Calculated properties

At the the try's gap plus its shift to 300 K, by r2SCAN's harmonic phonons, and in part a learned potential's expansion of a structure that it relaxed and DFT didn't level, rhombohedral SrHgO₂ (space group R3̄m, no. 166) shows a band gap at room temperature using r2SCAN phonons of 2.32 eV. At the HSE06's gap, shifted by Allen-Heine-Cardona theory (r2SCAN) and a learned potential's expansion (of a structure that only it relaxed) level, trigonal CaAl₂C₂ (space group P3̄m1, no. 164) shows a band gap at room temperature using r2SCAN phonons of 1.44 eV.